Calculated properties

compound  symmetry  system  functional  surface energy γ [J m⁻²]
BeCN₂(100)  No. 119  -  r2SCAN  0.51
huntite-type yttrium gallium borate(31-42)  -  -  r2SCAN  1.25
ZnGa₃ON₃(100)  No. 1  -  r²SCAN+rVV10  1.87
Pd2HfGa  Fm-3m  (331) surface  r2SCAN  1.65
ThFe4Co  P-6m2  (10-10) surface  r2SCAN  1.90
MgBeSe₂(320)  No. 33  -  r2SCAN  0.46
Ta₂VIr(221)  No. 225  -  r2SCAN  3.07
Co₂Al₉(101)  No. 14  NM calculation  r2SCAN  1.50
Ta₅B₆(111)  No. 65  -  r2SCAN  3.04
tetragonal perovskite sodium metatantalate(101)  -  -  r2SCAN  1.16
V₃MoO₆(11-20)  No. 146  -  r2SCAN  1.60
Mg8Tl  C2/m  (110) surface  r2SCAN  0.65